{"formula": "lead selenide", "case": "thin (001)-oriented layer, thickness ≈ 9 Å", "xc": "DFT (PBEsol)", "ionization potential [eV]": 4.58}
{"formula": "Al1 As1 Ga4 P4 (11-20)", "sg": "R3m, rhombohedral", "case": "5.8 Å thick film", "xc": "WC", "ionization potential [eV]": 5.32}
{"formula": "Hf3ZrSe8", "sg": "C2/m", "case": "sheet, 2 layers", "xc": "DFT (LDA)", "ionization potential [eV]": 5.75}
{"formula": "CdZn2S2Se", "sg": "Imm2", "case": "(100) surface, 3.9 Å film", "xc": "HSE06@PBE", "ionization potential [eV]": 6.50}
{"formula": "ordered Mg₀.₅Zn₀.₅O (010)", "sg": "Cm, monoclinic", "case": "5.0 Å thick film", "xc": "HSE06@PBE", "ionization potential [eV]": 7.07}
{"formula": "ordered PtS₀.₅Se₁.₅", "sg": "P2/m, monoclinic", "case": "2D sheet, 1 monolayer", "xc": "r²SCAN+D3(BJ)", "ionization potential [eV]": 6.06}
{"formula": "Janus SnSSe", "sg": "P3m1, trigonal", "case": "2D sheet, 3 monolayers", "xc": "PBE+D3", "remark": "doubtful", "ionization potential [eV]": 6.34}
{"formula": "Mg1 O3 Sn2 (010)", "sg": "P2₁/m, monoclinic", "case": "6.0 Å thick film", "xc": "DFT (PBE)", "ionization potential [eV]": 4.48}
{"formula": "InGaSb2", "sg": "P3m1", "case": "(11-20) surface, 6.7 Å film", "xc": "DFT (PBE)", "ionization potential [eV]": 4.73}
{"formula": "Al2 As3 Ga1 (010)", "sg": "Imm2, orthorhombic", "case": "18.3 Å thick film", "xc": "SCAN", "ionization potential [eV]": 5.39}
{"formula": "tungsten disulfide", "case": "neutral W vacancy in a sheet, calculated in a cell of 36 atoms", "xc": "DFT (PBEsol)", "ionization potential [eV]": 5.58}
{"formula": "ordered W₀.₅Mo₀.₅S₂", "sg": "Pm, monoclinic", "case": "2D sheet, 2 monolayers", "xc": "HSE06@PBE", "remark": "doubtful", "ionization potential [eV]": 5.55}